Simulation summary

Formula, Case, Functional, Remark, gas-phase electronic contribution to the activation free energy at 25 °C [kJ mol⁻¹], Implicit-solvent correction to the activation free energy at 25 °C [kJ mol⁻¹], Zero-point energy contribution to the Gibbs free energy of activation at 25 °C [kJ mol⁻¹], Thermal enthalpy correction to ΔG‡ (excluding ZPE) at 25 °C [kJ mol⁻¹], Entropic barrier −TΔS‡ at 25 °C [kJ mol⁻¹]
aqueous cleavage of the Si-O bond of Si(OH)2-O in the ring Si(OH)2O(SiH2O)4 (a cluster model of SiO2) by H3PO4, "extra explicit waters: 3, etchant: 1 M, mechanism: associative", ωB97M-V/SMD//B3LYP-D4, this method missed its lab check, -79.9, 71.8, 5.9, -5.3, 72.0
combined attack of HF(aq) and H3O⁺(aq) that cleaves the Si–N bond in silicon nitride modeled as the cluster Si(NH2)(OH)2-NH2, associative route in 1 M pre-associated etchant with 3 extra explicit solvent waters, ωB97M-V/SMD//B3LYP-D4, this method missed its lab check; ωB97M-V's Si-N barriers are far below those from measured etch rates, 106.2, -39.7, -15.2, 2.5, -5.5